First-principles data

clean W(110) surface, reaction MoO2(acac)2 → C10H13MoO6* + H* (by C-H scission; MoO2(acac)2 = bis(acetylacetonato)dioxomolybdenum) at a full inhibitor layer of butanethiol (bound by BuSH → C4H9S* + ½ H2; 6.1 per nm²), less one molecule per cell,, supercell area 1.48 nm², p_gas = 10 Pa by transition-state theory on rev-vdW-DF2//r2SCAN+rVV10 (remark: not checked against measurements; an unconfirmed saddle; assumes that the H is carried off; the reference layer relaxed to a lower form; with estimated vibrations) -> log10 of the site-normalised net rate (s⁻¹) at 150 °C, parallel reactions not considered -13.1, log10 of the site-normalised net rate (s⁻¹) at 250 °C, parallel reactions not considered -11.7, log10 of the site-normalised net rate (s⁻¹) at 350 °C, parallel reactions not considered -10.8